Si7C [P-4m2, #115], under biaxial strain of +0.5% in the (001) plane
functional: GGA-PBEsol
density of states within about 0.2 eV of the Fermi level: 0.057 states/eV per atom
energy relative to the unstrained cell: 0.487 meV/atom
mean in-plane stress, positive in tension: 0.940 GPa

YSi2NbO8 [I-4m2, #119]
functional: GGA-PBEsol
remark: without LO-TO splitting
highest zone-center phonon: 1045 cm-1

RbLiGeF6 [P312]
functional: AM05
remark: doubtful
hole mass (harmonic mean over directions): 8.360 m_e

Mg2La2Ag2Si3Ge [C2, #5]
functional: GGA-PBEsol
longitudinal speed of sound in a polycrystal: 4.901 km/s
transverse speed of sound in a polycrystal: 2.711 km/s
elastic Debye temperature: 331.0 K

BaPdIn2 [Cmcm, #63]
functional: GGA-PBEsol
formation energy: -0.56 eV/atom

InGaBAlP4 [Pm, #6], uniaxial [001] strain of -3.6%, laterally clamped
functional: HSE
calculated smallest direct gap: 1.283 eV
energy relative to the unstrained cell: 15.86 meV/atom
uniaxial stress, positive in tension: -7.478 GPa

Ti3Ta2NbW3Al3 [Imm2, #44]
functional: GGA-PBEsol
shear modulus (Hill average): 60.32 GPa
Young's modulus (Hill average): 163.5 GPa
energy of mixing from TiNbWAl and TiTaWAl in the F-43m structure: -0.157 meV/atom
Poisson's ratio (Hill average): 0.355
longitudinal speed of sound in a polycrystal: 5.036 km/s
transverse speed of sound in a polycrystal: 2.386 km/s

Ru3CoNi2 [Pmmm, #47]
functional: LDA (VWN)
magnetic moment: 0.18 μB/atom

NbPt2Se4Te2 [C2/m, #12], in the unit cell of VPt2Se4Te2
functional: GGA-PBEsol
density of states within about 0.2 eV of the Fermi level: 0.802 states/eV per atom

TiCr5 [C2/m, #12]
functional: HSE
volume: 11.8 Å³/atom

Hf2CGe [R3m, #160]
functional: GGA-PBEsol
resistivity times mean free path, ρλ (mean over directions): 11.87 10⁻¹⁶ Ω m²
resistivity times mean free path, ρλ (in the basal plane): 10.36 10⁻¹⁶ Ω m²
resistivity times mean free path, ρλ (along c): 16.75 10⁻¹⁶ Ω m²
Poisson's ratio (Hill average): 0.236
longitudinal speed of sound in a polycrystal: 5.040 km/s
transverse speed of sound in a polycrystal: 2.963 km/s

ScZn2Si [P4/mmm]
functional: r²SCAN
resistivity times mean free path, ρλ (in the basal plane): 12.05 10⁻¹⁶ Ω m²
resistivity times mean free path, ρλ (along c): 16.65 10⁻¹⁶ Ω m²

Ni2PtMn [P4/mmm, #123], in the unit cell of Ni2PtPd
functional: SCAN
density of states within about 0.2 eV of the Fermi level: 0.534 states/eV per atom
mean Fermi velocity: 4.326 10⁵ m/s
spin polarisation near the Fermi level: -24.14 %
largest spin moment on one atom: 3.873 μB

Ga4BP5 [I-4, #82]
functional: r²SCAN
formation energy: -0.45 eV/atom

La3MgN [P4/mmm]
functional: HSE
density of states within about 0.2 eV of the Fermi level: 0.859 states/eV per atom

AgZnAsO4 [I-4]
functional: MACE-MPA-0 (machine-learned potential)
lowest optical phonon at the zone centre (negative if imaginary): 52.51 cm⁻¹

ScCuSTe [C2/m, #12]
functional: HSE
calculated band gap: 0.92 eV

SrB2C2 [I4/mcm, #140]
functional: r²SCAN
volume: 11.9 Å³/atom

rhombohedral ScCuO2, under biaxial strain of +1.5% in the (11-20) plane
functional: r²SCAN
remark: without LO-TO splitting
highest zone-center phonon: 673 cm-1

Li2HfBr2I4 [C2/m, #12]
functional: HSE
volume: 38.7 Å³/atom

TaNbPdNi [P4mm, #99]
functional: HISS+SOC
calculated band gap: 0.00 eV

ScNi4In [Cmmm, #65]
functional: MACE-MPA-0 (machine-learned potential)
volume: 14.6 Å³/atom

La3Zn3SiGe2 [R32]
functional: HSE
formation energy: -0.76 eV/atom

Cs5ClI4 [Immm, #71], in the unit cell of Rb5ClI4
functional: LDA
calculated band gap: 3.79 eV